C-site Si near the boundary between SiO₂ and polar-face 4H-SiC, C-terminated (000-1) 4H-SiC/SiO₂ interface 2, site 0.4 Å from it on the 4H-SiC side, bonded to 4 Si
functional: HISS
remark: one site in one model; one charge is only metastable; includes a wider rearrangement of the stack; the same calculation in HSE06 missed its lab check
thermodynamic charge-state transition energy (+2/+1) measured from the valence band top of 4H-SiC: -1.02 eV